Computed values

CH3F2NOS [P-1] ((100)-plane biaxial strain: -2%) was studied in HSE06+BSE, where its binding energy of the lowest zero-momentum exciton equals 3.023 eV, its first bright exciton energy E_X equals 5.405 eV and its 589 nm refractive index with excitonic contributions included equals 1.591.